Calculated properties

Within DFT (PBEsol), YPo in Fm-3m is found to have a calculated E_gap of 0.00 eV. Within HSE06 hybrid DFT, the (110) surface of Sr2CaMg3 in P4/mmm (5.7 Å film) is found to have an electronic DOS in a window of about ±0.2 eV centered on the Fermi energy of 0.815 states/eV per atom. Within HSE06 hybrid DFT, a neutral Cu interstitial defect in YSO in Cmce, No. 64 (supercell size: 36 atoms) (remark: doubtful) is found to have a total spin moment ms of the cell of 0.000 μB and a maximum spin magnetic moment on a single atom of 0.000 μB. A slab cut parallel to the (001) plane of scandium monoarsenide (ScAs) (thickness ≈ 14 Å, Ti substituted for the outermost Sc) was studied in r²SCAN+SOC, where its vacuum work function equals 4.06 eV. silver copper indium sulfide (AgCuIn2S4) in I-42m, No. 121 was studied in DFT (PBEsol), where its formation energy from the elements equals -0.48 eV atom⁻¹. Within r²SCAN+rVV10+SOC, a substitutional Sn impurity at the Bi site in yttrium thallium bismuth sulfide (YTl2BiS4) in P2/m, No. 10 (1/4 substitution) is found to have a substitution energy of 0.02 eV. Within HSE06 hybrid DFT, a neutral Ge vacancy (site 2 of 2) in LaGe2NbO8 in I-4 (60-atom cell) (remark: doubtful) is found to have a calculated largest Eg near the Fermi energy of 2.231 eV. Within HSE06 hybrid DFT, neutral Ti on the Zr site (site 1 of 2) in zirconium titanium carbide (Zr4TiC5) in R-3m, No. 166 (30-atom supercell, referenced to the pure elements) (remark: doubtful: it includes the strain energy of another functional's geometry) is found to have an E_f of 0.55 eV. Y substituting for Sr in BaSrMnO4 in I4mm (1 in 4) was studied in r²SCAN+rVV10, where its total spin moment ms of the cell equals 1 μB and its maximum spin magnetic moment on a single atom equals 2.999 μB. Within r2SCAN meta-GGA, the neutral Au self-interstitial in Au-Al compound Au3Al2 in R-3m, No. 166 (supercell size: 35 atoms) is found to have a largest atomic shift in the host crystal of 1.302 Å. The neutral Cd self-interstitial in cadmium antimonide (CdSb2) in I4122, No. 98 (supercell size: 24 atoms) was studied in vdW-DF3-opt1, where its calculated highest occupied to lowest unoccupied eigenvalue gap equals 0.000 eV. Within HSE06 hybrid DFT, a neutral Al monovacancy (site 3 of 3) in W-Al compound WAl3 in Pmm2, No. 25 (supercell size: 32 atoms) is found to have an electronic DOS in a window of about ±0.4 eV centered on the Fermi energy of 0.267 states/eV per atom.